First-principles data

| Crystal | Space group | System | Theory | Mean κL at 300 K (BTE, PBEsol) [W/(m·K)] | Lowest directional κL at 300 K from the PBEsol phonon Boltzmann transport equation [W/(m·K)] | PBEsol-BTE phonon thermal conductivity anisotropy factor (maximum/minimum) at T = 300 K | Average fractional linewidth Γ/ω at T = 300 K from the phonon BTE with PBEsol force constants [%] | Coherence fraction κC/κL at 300 K (PBEsol, BTE) [%] |
|---|---|---|---|---|---|---|---|---|
| Sn2GeTe3 | P3m1 | temperature: 300 | Boltzmann equation in PBEsol | 1.84 | 1.74 | 1.08 | 4.17 | 18.88 |
| SrOs3PtSb12 | R-3 | temperature: 300 | Boltzmann equation in PBEsol | 4.60 | 4.39 | 1.14 | 0.67 | 3.45 |
| AgAlTe2 | I-42d | temperature: 300 | Boltzmann equation in PBEsol | 2.13 | 2.01 | 1.08 | 2.32 | 3.82 |
| Ca3As2O6 | P2_1/c | temperature: 300 | Boltzmann equation in PBEsol | 1.24 | 1.12 | 1.27 | 4.53 | 41.07 |